Relaxed structures from a DFT study of Ti substituting for Si at the (101) twin boundary in MnP-type NiSi

They can include metastable forms and reference structures, such as a clean host or a free molecule. Learned potentials proposed many of the starting structures, and made any amorphous part.

A bicrystal and its third vector (Ni112Si111Ti), relaxed in r2SCAN:
224
Lattice="6.6893 7.5588 0.0011 -6.6893 7.5588 0.0014 -0.0006 0.0044 26.6744" pbc="T T T"
Si -4.183 5.137 0.208
Si 2.509 5.129 0.208
Si -0.835 4.467 0.299
Ni -2.243 6.389 0.342
Ni 0.572 6.388 0.345
Ni 4.444 6.388 0.346
Si -0.84 12.027 0.301
Ni 0.568 13.948 0.345
Ni -2.637 4.141 1.696
Ni 0.965 4.142 1.701
Ni -2.638 11.7 1.703
Ni 0.959 11.701 1.7
Si 0.839 1.825 1.823
Ni -4.185 7.778 1.777
Ni 2.507 7.779 1.779
Si -2.515 9.382 1.822
Si 0.842 9.384 1.824
Si 4.175 9.383 1.822
Ni -0.834 7.82 1.908
Ni 5.851 7.82 1.909
Si -2.506 6.309 2.578
Si 0.834 6.307 2.586
Si 4.183 6.307 2.588
Si 0.829 13.866 2.586
Si -0.837 4.371 3.189
Si -0.838 11.931 3.202
Si 2.507 4.407 3.32
Si 2.507 11.965 3.311
Si -4.184 8.866 3.828
Si 2.509 8.863 3.832
Si -0.839 1.304 3.886
Si -0.835 8.866 3.885
Ni -2.505 2.87 4.023
Ni 0.827 2.869 4.027
Ni -2.505 10.429 4.026
Ni 0.833 10.428 4.028
Ni -4.181 6.612 4.127
Ni -0.84 6.577 4.133
Ni 2.508 6.612 4.138
Ni -0.838 14.136 4.145
Ni -2.515 8.217 5.447
Ni -0.841 4.361 5.494
Ni 2.507 4.373 5.548
Ni -5.849 8.215 5.459
Ni 0.841 8.215 5.458
Ni 4.175 8.209 5.458
Ni -0.836 11.931 5.509
Ni 2.511 11.918 5.537
Si -2.509 5.948 5.675
Si 0.827 5.951 5.684
Si 4.182 5.956 5.707
Si 0.84 13.51 5.685
Si -2.506 2.848 6.292
Si 0.829 2.862 6.298
Si -2.507 10.425 6.292
Si 0.834 10.42 6.299
Si -4.178 8.504 7.019
Si -0.841 8.497 7.015
Si 2.51 8.479 7.036
Si 5.851 8.473 7.032
Si -4.176 5.384 7.642
Si -0.842 5.378 7.628
Si 2.504 5.412 7.662
Si -0.833 12.964 7.653
Ni -5.832 6.983 7.802
Ni -2.51 6.982 7.768
Ni 0.813 6.983 7.803
Ni 4.18 6.975 7.843
Ni -0.843 3.12 7.867
Ni 2.512 3.145 7.863
Ni -0.843 10.701 7.861
Ni 2.514 10.681 7.871
Ni -2.508 4.713 9.193
Ni 0.829 4.767 9.187
Ni 4.181 4.778 9.21
Ni 0.839 12.325 9.187
Ni -4.135 8.501 9.283
Ni -0.885 8.5 9.283
Ni 2.49 8.47 9.295
Ni 5.871 8.47 9.295
Si 0.847 2.474 9.436
Si 0.823 10.032 9.436
Si 4.181 10.014 9.486
Si -2.509 10.103 9.51
Si -2.509 6.925 10
Si -5.758 6.976 10.07
Si 0.739 6.977 10.07
Si 4.181 6.981 10.146
Si -4.167 5.036 10.75
Si -0.851 5.037 10.751
Si 2.488 5.067 10.782
Si -0.817 12.628 10.783
Ni 0.803 3.522 11.413
Ni 0.865 11.08 11.412
Si -0.823 1.938 11.509
Ni -2.508 3.517 11.542
Si 2.493 9.499 11.51
Si -4.171 9.555 11.513
Si -0.849 9.554 11.512
Ni -2.509 11.206 11.544
Ni -4.03 7.224 11.631
Ni -0.987 7.224 11.631
Ni 2.413 7.232 11.566
Ni 5.947 7.231 11.567
Ni -0.618 4.93 12.993
Ni 2.096 4.952 13.013
Ti 4.18 6.276 13.015
Ni -0.424 12.51 13.014
Ni 2.289 12.488 12.994
Si -2.51 6.263 13.147
Si -5.79 6.861 13.086
Si 0.772 6.86 13.088
Si 4.179 9.923 13.525
Si -2.51 10.143 13.532
Si 0.803 3.05 13.624
Si 0.869 10.609 13.624
Ni -0.597 1.108 13.692
Ni 2.267 8.667 13.693
Ni -4.392 8.763 13.688
Ni -0.626 8.764 13.688
Ni -0.993 3.394 15.035
Ni 2.606 3.455 15.045
Ni -0.936 11.014 15.045
Ni 2.664 10.953 15.036
Si -4.152 5.718 15.163
Si -0.867 5.717 15.163
Si 2.487 5.786 15.151
Ni -2.509 7.346 15.153
Ni 4.181 7.349 15.175
Si -0.817 13.343 15.152
Ni -5.785 7.327 15.271
Ni 0.764 7.327 15.272
Si -0.824 1.243 15.936
Si 2.495 8.8 15.938
Si -4.164 8.858 15.934
Si -0.856 8.859 15.934
Si 0.814 3.202 16.537
Si 0.856 10.76 16.537
Si -2.509 3.145 16.668
Si -2.509 10.76 16.65
Si -2.51 6.27 17.197
Si 0.82 6.269 17.231
Si 4.18 6.256 17.201
Si 0.85 13.828 17.23
Ni -0.837 4.694 17.377
Ni 2.486 4.714 17.364
Ni -0.815 12.272 17.365
Ni 2.507 12.253 17.378
Ni 0.848 0.999 17.486
Ni -2.508 8.536 17.485
Ni 4.182 8.508 17.492
Ni 0.82 8.557 17.485
Ni 0.832 3.207 18.848
Ni -4.176 6.923 18.807
Ni -0.844 6.92 18.811
Ni 2.502 6.915 18.806
Ni 5.857 6.913 18.81
Ni 0.837 10.766 18.848
Ni -2.51 3.201 18.89
Ni -2.51 10.773 18.886
Si -0.833 1.613 19.038
Si -4.182 9.19 19.033
Si -0.838 9.183 19.045
Si 2.503 9.178 19.026
Si -0.838 4.71 19.646
Si 2.501 4.716 19.639
Si -0.831 12.269 19.644
Si 2.507 12.276 19.644
Si -5.854 6.647 20.378
Si -2.507 6.64 20.381
Si 0.828 6.647 20.378
Si 4.183 6.645 20.374
Si 0.832 2.182 20.982
Si -2.509 9.739 20.996
Si 0.834 9.741 20.982
Si 4.18 9.73 20.995
Ni -4.179 8.153 21.135
Ni 2.505 8.15 21.133
Ni -2.515 4.438 21.22
Ni 0.837 4.443 21.216
Ni -0.84 8.154 21.176
Ni 5.854 8.151 21.175
Ni -2.515 12.001 21.217
Ni 0.843 12.002 21.216
Ni -0.838 2.804 22.535
Ni 2.504 2.841 22.541
Ni -0.835 10.364 22.537
Ni 2.506 10.399 22.542
Ni -5.857 6.654 22.648
Ni -2.505 6.654 22.649
Ni 0.826 6.654 22.648
Ni 4.184 6.654 22.645
Si -4.182 5.09 22.847
Si -0.838 5.09 22.789
Si 2.506 5.092 22.842
Si -0.837 12.65 22.788
Si -4.183 8.193 23.362
Si 2.506 8.191 23.359
Si -0.837 8.159 23.483
Si 5.852 8.156 23.48
Si 0.83 2.533 24.09
Si -2.507 10.095 24.091
Si 0.831 10.093 24.092
Si 4.182 10.095 24.091
Ni -0.836 4.047 24.766
Ni -0.838 11.608 24.767
Ni 2.506 4.006 24.895
Si -2.515 5.609 24.852
Si 0.841 5.611 24.852
Si 4.174 5.611 24.852
Ni 2.505 11.564 24.9
Si 0.839 13.17 24.853
Ni -5.728 7.927 24.977
Ni -2.637 7.928 24.976
Ni 0.963 7.928 24.976
Ni 4.05 7.929 24.976
Ni -2.245 2.618 26.329
Ni 0.57 2.618 26.331
Ni -2.245 10.178 26.331
Ni 0.567 10.177 26.332
Si -0.838 8.255 26.375
Si 5.85 8.255 26.374
Si -4.182 8.921 26.466
Si 2.506 8.924 26.467

A bicrystal and its third vector (Ni56Si55Ti), relaxed in r2SCAN:
112
Lattice="6.6893 0 -0.0004 0 7.5588 0.0008 -0.0017 0.0029 26.7134" pbc="T T T"
Si 2.508 5.139 0.21
Si 5.853 4.47 0.3
Ni 0.571 6.391 0.346
Ni 4.447 6.39 0.344
Ni 0.963 4.144 1.703
Ni 4.051 4.142 1.699
Ni 2.505 0.22 1.774
Si 0.841 1.827 1.823
Si 4.175 1.824 1.82
Ni 5.855 0.263 1.908
Si 0.831 6.308 2.589
Si 4.183 6.309 2.582
Si 5.851 4.373 3.197
Si 2.509 4.407 3.318
Si 2.507 1.307 3.827
Si 5.852 1.307 3.885
Ni 0.831 2.868 4.032
Ni 4.185 2.871 4.024
Ni 2.513 6.614 4.134
Ni 5.846 6.578 4.14
Ni 0.841 0.657 5.458
Ni 4.175 0.657 5.45
Ni 2.513 4.367 5.545
Ni 5.846 4.368 5.504
Si 0.834 5.944 5.668
Si 4.181 5.96 5.71
Si 0.832 2.864 6.303
Si 4.183 2.858 6.293
Si 2.52 0.935 7.027
Si 5.84 0.929 7.022
Si 5.846 5.389 7.649
Si 2.514 5.397 7.661
Ni 0.835 6.987 7.761
Ni 4.181 6.973 7.843
Ni 2.515 3.135 7.87
Ni 5.845 3.132 7.867
Ni 0.834 4.756 9.185
Ni 4.18 4.766 9.232
Ni 2.547 0.939 9.285
Ni 5.814 0.938 9.284
Si 0.835 2.463 9.445
Si 4.181 2.528 9.519
Si 0.835 6.961 9.966
Si 4.181 6.99 10.17
Si 2.501 5.066 10.801
Si 5.859 5.067 10.801
Ni 0.834 3.517 11.42
Si 2.498 1.978 11.534
Si 5.861 1.977 11.533
Ni 4.181 3.599 11.574
Ni 2.361 7.26 11.574
Ni 5.999 7.259 11.575
Ni 2.17 4.894 13.039
Ni 6.191 4.895 13.039
Ti 4.18 6.343 13.022
Si 0.836 6.789 13.201
Si 4.179 2.462 13.547
Si 0.836 2.998 13.64
Ni 2.305 1.121 13.722
Ni 6.055 1.121 13.722
Ni 2.637 3.408 15.072
Ni 5.723 3.409 15.07
Si 2.519 5.745 15.174
Si 5.84 5.743 15.175
Ni 4.18 7.345 15.213
Ni 0.834 7.333 15.335
Si 2.514 1.268 15.973
Si 5.845 1.27 15.973
Si 0.834 3.198 16.566
Si 4.181 3.169 16.69
Si 4.18 6.259 17.246
Si 0.835 6.26 17.272
Ni 2.497 4.7 17.399
Ni 5.863 4.699 17.4
Ni 0.833 0.994 17.524
Ni 4.181 0.96 17.529
Ni 2.507 6.914 18.847
Ni 0.834 3.203 18.88
Ni 4.179 3.2 18.92
Ni 5.851 6.911 18.851
Si 2.504 1.62 19.066
Si 5.854 1.613 19.079
Si 2.505 4.71 19.673
Si 5.853 4.704 19.678
Si 0.831 6.643 20.417
Si 4.182 6.638 20.417
Si 0.832 2.179 21.019
Si 4.18 2.171 21.032
Ni 2.506 0.59 21.173
Ni 5.852 0.591 21.215
Ni 0.84 4.439 21.252
Ni 4.173 4.435 21.255
Ni 2.504 2.836 22.581
Ni 5.852 2.8 22.574
Ni 0.829 6.648 22.686
Ni 4.183 6.648 22.686
Si 5.851 5.086 22.826
Si 2.506 5.087 22.886
Si 2.505 0.63 23.398
Si 5.852 0.595 23.521
Si 0.83 2.53 24.131
Si 4.181 2.532 24.13
Ni 5.852 4.045 24.805
Ni 2.505 4.001 24.94
Si 0.839 5.608 24.893
Si 4.173 5.607 24.892
Ni 0.963 0.365 25.015
Ni 4.049 0.366 25.013
Si 5.85 0.694 26.412
Ni 0.566 2.617 26.371
Ni 4.444 2.617 26.369
Si 2.506 1.367 26.503
